{"formula": "Fm-3m Li2O(111) on Pna21 BeSiN2(100)", "xc": "r2SCAN+rVV10 with HSE06 band edges", "barrier height for holes going from the film to the substrate [eV]": -0.837, "barrier height for electrons going from the substrate to the film [eV]": -0.673}
{"formula": "Fm-3m Pt(111) on Fm-3m Li3Sb(111)", "xc": "r2SCAN+rVV10 with HSE06 band edges", "remark": "this method failed a lab check: a barrier's change between two metals on one substrate", "Schottky barrier to the conduction band [eV]": 1.05, "Schottky barrier to the valence band [eV]": -0.0172}
{"formula": "hexagonal CdSe(101̄0) covered by hexagonal AlN(101̄0)", "xc": "r2SCAN+rVV10", "W_sep [J m-2]": 1.08, "minimum atom–atom distance between film and substrate [Å]": 2.22, "interface dipole potential [eV]": -0.675}
{"formula": "ZnS(001) covered by NiAs", "xc": "r2SCAN with HSE06 band edges", "remark": "this method failed a lab check: a barrier's change between two contacts on one III–V crystal; this method failed a lab check: a barrier's change between two nitrides or other such compounds on Si or Ge", "Schottky barrier to the conduction band [eV]": 1.78, "Schottky barrier to the valence band [eV]": 1.58}
{"formula": "cubic PbS(100) covered by hexagonal WB₂(101̄2)", "xc": "r2SCAN+rVV10", "minimum atom–atom distance between film and substrate [Å]": 1.90, "interface dipole potential [eV]": 0.955}
{"formula": "β-Al₀.₂₅In₀.₂₅Ga₁.₅O₃/β-Al₀.₅In₀.₂₅Ga₁.₂₅O₃ heterojunction, (010) orientation, at the in-plane lattice constant of β-Ga₂O₃", "xc": "a dielectric-dependent hybrid with spin–orbit coupling", "remark": "this method failed a lab check: barrier for holes", "barrier height for holes going from the first layer to the second layer [eV]": -0.0787}
{"formula": "Al₀.₁₂₅Ga₀.₈₇₅As₀.₃₇₅Sb₀.₆₂₅/Ge₀.₉₃₇₅Sn₀.₀₆₂₅ heterojunction, (110) orientation, at the in-plane lattice constant of ZnS₀.₄Te₀.₆", "xc": "HSE06 with spin–orbit coupling", "remark": "this method failed a lab check: barrier for electrons", "barrier height for electrons going from the first layer to the second layer [eV]": -0.561}
{"formula": "NaSbO₃/SrTiO₃ heterojunction, (001) orientation, at the in-plane lattice constant of CaTiO₃", "xc": "a dielectric-dependent hybrid with spin–orbit coupling", "remark": "this method failed a lab check: barrier for electrons", "barrier height for electrons going from the first layer to the second layer [eV]": 0.921}